First-principles data

Compound	Space group	Case	Method	Remark	Result
Sc3Ru2Ga	P4/mmm	-	r2SCAN+SOC	-	DOS within ~0.4 eV of E_F 0.454 states/eV per atom
BaPdGe	P213	-	PBEsol	-	cell volume per atom 25.5 A^3/atom
CaAg3In (100)	I4mm	slab thickness = 4.1 Å	HISS+SOC	doubtful	DOS within ~0.2 eV of E_F 0.401 states/eV per atom
K2VCl3F (010)	Immm	slab thickness = 4.9 Å	HSE12s	not the ground state	magnetization M 0.43 Bohr magnetons per atom
Rh2Ni3	-	(0001)-oriented film, ~10 Å thick ({111} of the parent cubic lattice)	HSE06	-	calculated E_g 0.00 eV
MoCo2Al (110)	Fm-3m	slab thickness = 6.2 Å	HSE06	doubtful: it includes the strain energy of another functional's geometry	E_surf 2.57 J/m2
InGa5N5Sb	P3m1	neutral F at an interstitial site, 36-atom supercell, referenced to the pure elements	SOGGA	doubtful: it includes the strain energy of another functional's geometry	E_f -3.65 eV
Cd2Zn3S4Se	Imm2	(100) surface, 7.9 Å film	r2SCAN	-	E_surf 0.45 J/m2
TaAuAg	-	(110)-oriented film, thickness ≈ 8 Å, Cd substituted for the outermost Ag	PBEsol	-	work function 4.58 eV
GaAl5N6	Amm2	neutral Al vacancy (site 1 of 5), 48-atom cell	r2SCAN	doubtful: the cell isn't fully relaxed	calculated largest gap near E_F 3.438 eV; calculated E_gap (HOMO-LUMO) 0.000 eV
Ra4Mg4Sb3PH4	P3m1	-	PET-MAD-S 1.6 (machine-learned potential)	-	K_0 36 GPa
LaRhSiN	P4/nmm	neutral vacancy on the La sublattice, 32-atom supercell, referenced to the pure elements	AM05	doubtful: it includes the strain energy of another functional's geometry	E_f 4.93 eV
Ta5Pd	P-1	-	LDA	-	DOS within ~0.4 eV of E_F 0.787 states/eV per atom
NpP	Fm-3m	Nb substituting for Np, 1 in 16	HSE06	-	DOS within ~0.4 eV of E_F 0.352 states/eV per atom; spin polarisation near the Fermi level 56.04 %; M_tot per cell 55.91 μ_B; largest local magnetic moment (spin contribution) 3.435 μ_B
Y3ScAg2	P4/mmm	-	rMS-RPBEl	-	DOS within ~0.2 eV of E_F 1.002 states/eV per atom
Fe11Si5	Pm-3m	In at the Fe position (next to 3 Fe and 5 Si), In doping level: 4.55%	r2SCAN	-	DOS within ~0.4 eV of E_F 0.628 states/eV per atom; spin polarisation near the Fermi level -34.83 %; M_tot per cell 42.6 μ_B; largest local magnetic moment (spin contribution) 2.845 μ_B